DFT results

* RbAu(SeO$_4$)$_2$ (C2/m, no. 12): r2SCAN shifted to the HSE06 gap refractive index at long wavelengths 1.86, electronic permittivity 3.44, refractive index at 589 nm 1.91, birefringence at long wavelengths 0.235, birefringence at 589 nm 0.279, Abbe number 21
* Ca$_2$AgNi$_2$V$_3$O$_{12}$ (I4$_1$/acd, no. 142): r2SCAN+U shifted to the HSE06 gap refractive index at long wavelengths 2.11, electronic permittivity 4.46, refractive index at 589 nm 2.18, birefringence at long wavelengths 0.016, birefringence at 589 nm 0.017, Abbe number 22
* tetragonal Cl₄FU (No. 87): r2SCAN+rVV10 shifted to the HSE06 gap refractive index at long wavelengths 1.80, electronic permittivity 3.26, refractive index at 589 nm 1.85, birefringence at long wavelengths 0.304, birefringence at 589 nm 0.340, Abbe number 26
* Rb$_3$Sc$_3$HfS$_8$ (R$\bar{3}$m, no. 166): r2SCAN+rVV10 shifted to the HSE06 gap refractive index at long wavelengths 2.29, electronic permittivity 5.25, refractive index at 589 nm 2.44, birefringence at long wavelengths 0.169, birefringence at 589 nm 0.238, onset of direct absorption at 1 per μm 3.39 eV
* Li$_3$SmS$_3$ (R$\bar{3}$, no. 148): r2SCAN shifted to the HSE06 gap refractive index at long wavelengths 2.13, electronic permittivity 4.55, refractive index at 589 nm 2.22, birefringence at long wavelengths 0.028, birefringence at 589 nm 0.034, Abbe number 17
* Fr2ThF6 (P-62m): r2SCAN shifted to the HSE06 gap + spin-orbit coupling refractive index at long wavelengths 1.59, electronic permittivity 2.53, refractive index at 589 nm 1.60, birefringence at long wavelengths 0.019, birefringence at 589 nm 0.020, Abbe number 79
* RbTmHgTe$_3$ (Cmcm, no. 63): r2SCAN+rVV10 shifted to the HSE06 gap refractive index at long wavelengths 2.71, electronic permittivity 7.34, refractive index at 589 nm 3.06, birefringence at long wavelengths 0.268, birefringence at 589 nm 0.327, onset of direct absorption at 1 per μm 1.80 eV
* orthorhombic BrO₂STl (No. 59): r2SCAN+rVV10 shifted to the HSE06 gap refractive index at long wavelengths 2.17, electronic permittivity 4.71, refractive index at 589 nm 2.42, birefringence at long wavelengths 0.455, birefringence at 589 nm 0.868, onset of direct absorption at 1 per μm 2.68 eV
* Mg$_{30}$MnFeO$_{32}$ (P4/mmm, no. 123): r2SCAN+U shifted to the HSE06 gap refractive index at long wavelengths 1.74, electronic permittivity 3.02, refractive index at 589 nm 1.76, birefringence at long wavelengths 0.010, birefringence at 589 nm 0.012, Abbe number 52
* CdMn3Cl8 (R-3m): r2SCAN+U+rVV10 shifted to the HSE06 gap refractive index at long wavelengths 1.82, electronic permittivity 3.32, refractive index at 589 nm 1.85, birefringence at long wavelengths 0.047, birefringence at 589 nm 0.051, Abbe number 40
* La$_3$Te$_4$Br (Pnma, no. 62): r2SCAN+rVV10 shifted to the HSE06 gap refractive index at long wavelengths 3.02, electronic permittivity 9.10, refractive index at 589 nm 3.35, birefringence at long wavelengths 0.052, birefringence at 589 nm 0.068, onset of direct absorption at 1 per μm 1.27 eV
* SrAgScSe$_3$ (C2/m, no. 12): r2SCAN shifted to the HSE06 gap refractive index at long wavelengths 2.68, electronic permittivity 7.20, refractive index at 589 nm 3.08, birefringence at long wavelengths 0.029, birefringence at 589 nm 0.133, onset of direct absorption at 1 per μm 2.08 eV
* GdTbAg2Se4 (Cmm2): r2SCAN shifted to the HSE06 gap refractive index at long wavelengths 2.75, electronic permittivity 7.57, refractive index at 589 nm 3.09, birefringence at long wavelengths 0.085, birefringence at 589 nm 0.055, onset of direct absorption at 1 per μm 2.31 eV
* C$_4$H$_3$ClO$_4$ (P2$_1$/c, no. 14): r2SCAN+rVV10 shifted to the HSE06 gap refractive index at long wavelengths 1.67, electronic permittivity 2.78, refractive index at 589 nm 1.70, birefringence at long wavelengths 0.063, birefringence at 589 nm 0.079, Abbe number 27
* K$_2$CuAsBr$_6$ (Fm$\bar{3}$m, no. 225): r2SCAN+rVV10 shifted to the HSE06 gap refractive index at long wavelengths 2.63, electronic permittivity 6.93, refractive index at 589 nm 3.49, onset of direct absorption at 1 per μm 2.31 eV, calculated onset above band gap 1.39 eV, onset of direct absorption at 10 per μm 2.31 eV
* Na4Zr5O12 (P-3m1): r2SCAN shifted to the HSE06 gap refractive index at long wavelengths 1.87, electronic permittivity 3.51, refractive index at 589 nm 1.91, birefringence at long wavelengths 0.014, birefringence at 589 nm 0.015, Abbe number 35